formula & symmetry & method & result \\
\hline
orthorhombic Al2 Cu3 Sc1 & Cmmm, orthorhombic & r2SCAN meta-GGA & density 5.44 g/cm³; energy above competing phases 23 meV/atom; cohesive energy 4.20 eV/atom; states at Fermi level 0.38 per eV per atom \\
tetragonal Cd1 F6 Mg1 Rb2 & P4/mmm, tetragonal & r2SCAN meta-GGA & density 4.60 g/cm³; energy above competing phases 15 meV/atom; cohesive energy 4.08 eV/atom \\